Task: estimate the r2SCAN+SOC result for valence-band holes in ZnCa$_2$AsN in P2$_1$/m (remark: The undoped crystal's own electrons and holes change the coefficient by 10 μV/K or more up to 10¹⁸ per cm³ at 900 K, and the second set's often at heavier doping and lower temperature too. Those values hang on the gap, and on giving electrons and holes the same relaxation time. r2SCAN usually makes a gap too narrow. HSE06 gives these bands a gap of 1.45 eV).
Answer: Seebeck coefficient at 600 K (doping 1e+18 per cm³) 514 μV/K, Seebeck coefficient at 600 K (doping 1e+19 per cm³) 319 μV/K, Seebeck coefficient at 600 K (doping 1e+20 per cm³) 148 μV/K and Seebeck coefficient at 600 K (doping 1e+21 per cm³) 40 μV/K

Task: estimate the r2SCAN+SOC result for valence-band holes in BaGaBO$_3$F$_2$ in P6$_3$/m.
Answer: Seebeck coefficient at 600 K (doping 1e+18 per cm³) 822 μV/K, Seebeck coefficient at 600 K (doping 1e+19 per cm³) 623 μV/K, Seebeck coefficient at 600 K (doping 1e+20 per cm³) 425 μV/K and Seebeck coefficient at 600 K (doping 1e+21 per cm³) 225 μV/K